DFT results

HfAg in P4/nmm, (001) surface, 13.1 Å film | r2SCAN | electronic density of states near the Fermi level (within about 0.2 eV): 0.845 states/eV per atom
orthorhombic InS, Ir-on-In substitution (Ir_In), 1 in 16 | PBEsol | length of lattice vector a: 3.954 angstrom | unit-cell edge length b: 11.11 angstrom | c: 3.969 angstrom | average nearest-neighbor distance at the 4-coordinate dopant site: 2.367 angstrom | ΔV/V (per-atom volumes): -5.526 %
In6Al2As7Sb in P3m1, Ge substituting for As (site 4 of 7), 14.3% Ge | PBEsol (remark: doubtful) | total spin moment per cell: 0.108 μB | maximum site-projected spin moment: 0.031 μB
Zr5Si2As in Fmmm, neutral Si interstitial (Si_i), 32-atom cell, from the pure elements | PBEsol | formation energy: 2.16 eV
YAgSTe in P2_1 | LDA | electron effective mass: 0.42 mₑ
Rb2TiF5 in P4/mmm | GAM | electronic density of states near the Fermi level (within about 0.4 eV): 0.351 states/eV per atom | electron spin polarization in an energy window around EF: 99.95 % | maximum site-projected spin moment: 0.924 μB
Ge3Si2C(11-20) slab in P3m1, 7.3 Å film | HSE06 | E_vac − E_CBM: 4.55 eV
Cu2GeS3 in Imm2, In-on-Ge substitution (In_Ge), 1 in 5 | optPBE-vdW (remark: doubtful: it includes the strain energy of another functional's geometry) | ΔE_sub: -0.63 eV
Ti2Pd2Ag(100) slab in P4/mbm, 11.1 Å film | r2SCAN | surface energy: 1.98 J m-2
HfTiS4 in P-1 | rVV10 | volume per atom: 21.2 Å^3/atom
Cu3Nb2O8 in P-1, Mo substituting for Nb, 1 in 4 | PBEsol (remark: not the ground state) | ΔE_sub: 1.73 eV
ZrBrCl in P2_1/m | LDA (remark: doubtful: it includes the strain energy of another functional's geometry) | ΔHf: -1.81 eV per atom